At the mBEEF level, tetragonal Sr2ZrPdO6 (P4/mmm) (P4/mmm order with 67% unlike pairs) shows an electronic density of states near the Fermi level (within about 0.4 eV) of 0.371 states/eV per atom.